First-principles data

r²SCAN predicts that Y₂NiSi₃ in Pmmn has a volume of 18.0 Å³/atom. r²SCAN gives chalcopyrite beryllium silicon nitride a net moment of 0.00 μB/atom. a learned potential, on slabs that it relaxed and DFT didn't gives orthorhombic copper metagermanate a mean surface energy of the equilibrium shape, from slabs that a learned potential relaxed and DFT didn't of 0.57 J/m², a share of the equilibrium shape on its main form of face, from slabs that a learned potential relaxed and DFT didn't of 52 %, a flatness of the equilibrium shape, from slabs that a learned potential relaxed and DFT didn't of 2.55, an elongation of the equilibrium shape, from slabs that a learned potential relaxed and DFT didn't of 1.91 and a sphericity of the equilibrium shape, from slabs that a learned potential relaxed and DFT didn't of 0.68. r²SCAN gives TiFePt₂ in Pmmn a volume of 14.6 Å³/atom. HSE predicts that CaSn₂O₄ in Imma has a calculated band gap of 2.37 eV. r2SCAN+rVV10 gives Mg3CTe in Pm-3m a density of 3.98 g/cm³, an energy above competing phases of 57 meV/atom and a cohesive energy of 3.49 eV/atom. r²SCAN predicts that HgZrO₃ in R-3c has a density of 8.50 g/cm³, an energy above competing phases of 91 meV/atom and a cohesive energy of 5.25 eV/atom. r²SCAN predicts that Cs₂NaGe₃As in P2₁3 has a volume of 35.8 Å³/atom. r2SCAN+rVV10 gives AgBeAlTe₃ in P2₁ a density of 5.31 g/cm³, an energy above competing phases of 24 meV/atom and a cohesive energy of 3.43 eV/atom. HSE06+D3 gives Mg₅Ga₆SnSe₉S₆ in P31m a net moment of 0.00 μB/atom. the Bethe-Salpeter equation (on r2SCAN's bands) predicts that Cs₂AgYCl₆ in Fm-3m has a binding energy of the lowest singlet exciton by the Bethe-Salpeter equation of 1.682 eV, a height of the first bright exciton above the lowest singlet of 692 meV, a separation of the lowest singlet from the first that isn't dark of 692 meV, a total oscillator strength of the first bright exciton of 1.20 per nm³, a best-polarised oscillator strength of the first bright exciton of 1.2 per nm³ and a height of the lowest singlet exciton above the lowest triplet of 396.7 meV. r²SCAN predicts that MgHf₃C₂N₂ in R-3m has a volume of 11.9 Å³/atom. HSE06+D3 predicts that AlSI in Pca2₁ has an energy of formation of -1.00 eV/atom. r²SCAN predicts that MgMn₄N₅ in R-3m has an energy of formation of -0.68 eV/atom. r2SCAN+rVV10 gives Ag₁₃Te in P-1 a net moment of 0.00 μB/atom. r²SCAN predicts that Ti₅N₄ in I4/m has a density of 5.19 g/cm³, an energy above competing phases of 13 meV/atom, a cohesive energy of 6.54 eV/atom and a states at Fermi level of 0.47 per eV per atom. r2SCAN+rVV10 gives the (010) surface of ordered MgSn₀.₅Si₀.₅N₂ in Pc a surface energy of 2.14 J/m2. the study of adsorption in HSE06+D4 (starting from r2SCAN's structures) gives the (10-11) surface of MoP (molybdenum monophosphide) in P-6m2 an adsorption energy of H by HSE06+D4 of -0.97 eV, an adsorption energy of N by HSE06+D4 of -0.68 eV and an adsorption energy of H less that of N by HSE06+D4 of -0.28 eV. r²SCAN predicts that π-samarium orthoborate in C2/c has a density of 6.01 g/cm³ and an energy above competing phases of -80 meV/atom. r²SCAN predicts that filled skutterudite PrFe₄As₁₂ has a bulk modulus of 122 GPa. r2SCAN+rVV10 gives the (20-21) surface of Ir₃Pt₇Ge₂ in P3m1 a surface energy of 1.87 J/m2. r2SCAN+rVV10 predicts that NbSe₂ (niobium(IV) selenide) in P6₃/mmc has a net moment of 0.00 μB/atom. r²SCAN gives ordered Cd₀.₅Zn₀.₅SnO₃ in R3 a bulk modulus of 155 GPa. r2SCAN+rVV10 gives Li₃TlGa₂O₆ in Pmc2₁ an energy of formation of -1.90 eV/atom.